Calculated properties

[r2SCAN+rVV10 on rev-vdW-DF2 geometries] pristine (100) facet of Cu, ordered monolayer of the phosphonic acid C11H25O3P (R-PO(OH)2 → RPO3H* + ½ H2, R = undecyl) (remark: this kind of calculation missed its lab check; at one density or more, a proton has passed between the heads, so the equation gives their average form): SAM packing density with the lowest energy per adsorbate (3.94 vs 4.51 vs 5.26) = 4.51 molecules/nm²
[r2SCAN+rVV10 on rev-vdW-DF2 geometries] pristine (-111) facet of monoclinic-phase HfO2, ordered monolayer of the phosphonic acid C11H26NO3P (R-PO(OH)2 → RPO3H* + H*, R = 11-aminoundecyl, H* on a surface anion) (remark: this kind of calculation missed its lab check; at one density or more, a proton has passed between the heads, so the equation gives their average form; at one density or more, protons moved, so the layer isn't quite the equation's product): surface coverage giving the lowest energy per molecule, out of 2.29 and 4.58 = 2.29 molecules/nm²